Simulation summary

r2SCAN+rVV10 predicts that rock salt YAs (space group Fm3̄m, No. 225) has a K_0 of 84 GPa.

r2SCAN+U+rVV10 gives Co(NO₃)₂·2H₂O (space group P2₁/c, No. 14) a K_0 of 29 GPa.

r2SCAN predicts that Ti₄Ir₃ (space group P1̄, No. 2) has a K_0 of 221 GPa.

r2SCAN predicts that perovskite-type PrRh₃B has a K_0 of 182 GPa.

r2SCAN predicts that Ti₂AlGe₃ (space group Pmmn, No. 59) has a K_0 of 118 GPa.

r2SCAN+D4 gives Bi₂S₃ (space group R3̄m, No. 166) a K_0 of 33 GPa. Experimentally, Bi2S3 (Pnma) has a bulk modulus of 36.6 GPa.

r2SCAN predicts that Zn(N3)2 (space group C2) has a K_0 of 20 GPa.

r2SCAN predicts that KCuZrSe₃ (space group Cmcm, No. 63) has a K_0 of 37 GPa.

r2SCAN+D4 predicts that TiTe₅ (space group Cmcm, No. 63) has a K_0 of 24 GPa.

r2SCAN gives U₂RuC₂ (space group I4/mmm, No. 139) a K_0 of 182 GPa.

r2SCAN predicts that CaRuO₃ (space group Pnma, No. 62) has a K_0 of 194 GPa.

r2SCAN gives BaAs2 (space group Pc) a K_0 of 29 GPa.